Computed values

With Boltzmann equation in the hybrid HSE06, we obtain for B2AsP (I-42d) (temperature: 300) a mean lattice thermal conductivity at 300 K by the Boltzmann equation in HSE06 of 297.70 W/(m K), a lattice thermal conductivity in its worst direction at 300 K by the Boltzmann equation in HSE06 of 296.32 W/(m K), a ratio of the best direction's lattice thermal conductivity to the worst's at 300 K by the Boltzmann equation in HSE06 of 1.01, a mean width of the phonons, as a share of their frequency, at 300 K by the Boltzmann equation in HSE06 of 0.10 % and a share of the lattice thermal conductivity that is tunnelling between modes at 300 K by the Boltzmann equation in HSE06 of 0.09 %.